Calculated properties

Task: estimate the r²SCAN result for ZrRhIrIn in F-43m.
Answer: plasma frequency 4.13 eV, rms Fermi velocity 3.97 ×10⁵ m/s, resistivity times mean free path 12.8 ×10⁻¹⁶ Ω m² and spin polarisation of current 27 %

Q: What does r²SCAN give for hexagonal Ho5Ge3C in P6_3/mcm?
A: The plasma frequency is 1.98 eV, the rms Fermi velocity is 2.15 ×10⁵ m/s, the resistivity times mean free path is 30.0 ×10⁻¹⁶ Ω m², the lowest plasma frequency is 1.17 eV, the highest plasma frequency is 3.01 eV and the resistivity times mean free path along best axis is 14.3 ×10⁻¹⁶ Ω m².

Task: estimate the r²SCAN result for filled skutterudite PrOs4Sb12.
Answer: plasma frequency 1.96 eV, rms Fermi velocity 2.43 ×10⁵ m/s and resistivity times mean free path 36.0 ×10⁻¹⁶ Ω m²

Task: estimate the r²SCAN result for hexagonal Pd2SbTe in P-6m2.
Answer: plasma frequency 5.54 eV, rms Fermi velocity 7.14 ×10⁵ m/s, resistivity times mean free path 12.2 ×10⁻¹⁶ Ω m², lowest plasma frequency 5.35 eV, highest plasma frequency 5.63 eV and resistivity times mean free path along best axis 12.0 ×10⁻¹⁶ Ω m²

Q: What does r²SCAN give for orthorhombic HfGe in Pnma?
A: The plasma frequency is 2.56 eV, the rms Fermi velocity is 5.26 ×10⁵ m/s, the resistivity times mean free path is 41.4 ×10⁻¹⁶ Ω m², the lowest plasma frequency is 2.44 eV, the highest plasma frequency is 2.66 eV and the resistivity times mean free path along best axis is 38.4 ×10⁻¹⁶ Ω m².

Q: What does r²SCAN give for La6Ga2C in P21/c?
A: The plasma frequency is 1.58 eV, the rms Fermi velocity is 1.89 ×10⁵ m/s, the resistivity times mean free path is 40.4 ×10⁻¹⁶ Ω m², the lowest plasma frequency is 1.37 eV, the highest plasma frequency is 1.84 eV and the resistivity times mean free path along best axis is 31.6 ×10⁻¹⁶ Ω m².

Q: What does r²SCAN give for rhombohedral TlMnSe2 in R-3m?
A: The plasma frequency is 3.37 eV, the rms Fermi velocity is 5.75 ×10⁵ m/s, the resistivity times mean free path is 26.3 ×10⁻¹⁶ Ω m², the lowest plasma frequency is 3.26 eV, the highest plasma frequency is 3.57 eV and the resistivity times mean free path along best axis is 24.3 ×10⁻¹⁶ Ω m².

Task: estimate the r²SCAN result for orthorhombic Y3RuZn in Fmmm.
Answer: plasma frequency 3.04 eV, rms Fermi velocity 3.37 ×10⁵ m/s, resistivity times mean free path 19.4 ×10⁻¹⁶ Ω m², lowest plasma frequency 2.67 eV, highest plasma frequency 3.37 eV and resistivity times mean free path along best axis 17.0 ×10⁻¹⁶ Ω m²

Q: What does r²SCAN give for MoMnP in P-62m?
A: The plasma frequency is 2.12 eV, the rms Fermi velocity is 2.27 ×10⁵ m/s, the resistivity times mean free path is 26.0 ×10⁻¹⁶ Ω m², the lowest plasma frequency is 1.82 eV, the highest plasma frequency is 2.62 eV and the resistivity times mean free path along best axis is 17.6 ×10⁻¹⁶ Ω m².

Q: What does r²SCAN give for C15 TmPt2?
A: The plasma frequency is 3.97 eV, the rms Fermi velocity is 4.50 ×10⁵ m/s and the resistivity times mean free path is 15.1 ×10⁻¹⁶ Ω m².

Q: What does r²SCAN give for SrPdAgAs2 in P4/nmm?
A: The plasma frequency is 3.63 eV, the rms Fermi velocity is 6.22 ×10⁵ m/s, the resistivity times mean free path is 24.2 ×10⁻¹⁶ Ω m², the lowest plasma frequency is 2.42 eV, the highest plasma frequency is 4.10 eV and the resistivity times mean free path along best axis is 19.2 ×10⁻¹⁶ Ω m².

Q: What does r²SCAN give for Ca2Rh3Sn5 in Cmc21?
A: The plasma frequency is 3.66 eV, the rms Fermi velocity is 4.48 ×10⁵ m/s, the resistivity times mean free path is 17.4 ×10⁻¹⁶ Ω m², the lowest plasma frequency is 2.42 eV, the highest plasma frequency is 4.99 eV and the resistivity times mean free path along best axis is 9.70 ×10⁻¹⁶ Ω m².